{"formula": "MgIn2 intermetallic", "sg": "Cm", "case": "(0 1 0) facet, thickness t = 8.4 Å", "xc": "DFT-PBEsol", "remark": "doubtful", "D(E) averaged from about 0.2 eV below to about 0.2 eV above E_F [states/eV per atom]": 0.430}
{"formula": "Co2NiAl3 intermetallic", "sg": "P4/mmm", "xc": "MACE-MPA-0 (machine-learned potential)", "ΔE_f [eV per atom]": -0.62}
{"formula": "K2MnCl4Br2(1 0 1) surface", "sg": "I4/mmm", "case": "thickness t = 11.3 Å", "xc": "HISS", "theoretical band-gap energy [eV]": 1.76}
{"formula": "Zr2BN(0 0 1) surface", "sg": "Cmcm", "case": "thickness t = 12.7 Å", "xc": "r2SCAN+rVV10", "work function [eV]": 3.31}
{"formula": "LaYBi intermetallic", "sg": "I4/mmm", "case": "(0 0 1) facet, thickness t = 8.9 Å", "xc": "DFT-HSE06", "remark": "doubtful: it includes the strain energy of another functional's geometry", "E_surf [J m-2]": 0.76}
{"formula": "IrNi3CuAl5", "sg": "P4mm", "case": "(110) surface, 6.2 Å film", "xc": "HISS", "theoretical band-gap energy [eV]": 0.00}
{"formula": "BaSrAgBi intermetallic", "sg": "F-43m", "case": "(1 1 0) facet, thickness t = 8.6 Å", "xc": "r2SCAN+SOC", "remark": "doubtful: it includes the strain energy of another functional's geometry", "E_surf [J m-2]": 0.49}
{"formula": "MgBeSi2As4", "sg": "I-4", "case": "substitutional antimony on the silicon site (site 2 of 2), substitution level 1/16", "xc": "DFT-HSE06", "theoretical maximum gap around the Fermi energy [eV]": 1.171, "theoretical energy gap between occupied and unoccupied states [eV]": 0.000}
{"formula": "orthorhombic copper metagermanate", "case": "two-dimensional (2D) nanosheet, 2L", "xc": "DFT (LDA)", "remark": "not the ground state", "net spin moment [Bohr magnetons per atom]": 0.00}
{"formula": "Nb2Pd intermetallic", "sg": "P4/nmm", "case": "substitutional hafnium on the niobium site (next to 13 Nb and 1 Pd), substitution level 1/16", "xc": "DFT-HSE06", "ΔE_sub [eV]": 0.55}
{"formula": "In4SbTe3(1 0 0) surface", "sg": "I4/mmm", "case": "thickness t = 12.3 Å", "xc": "DFT (LDA)", "remark": "doubtful: it includes the strain energy of another functional's geometry", "E_surf [J m-2]": 0.41}
{"formula": "nickel gold silicide (Ni4Au2Si7)", "sg": "C2/m", "case": "(0 0 1) facet, thickness t = 7.5 Å", "xc": "DFT (LDA)", "work function [eV]": 5.02}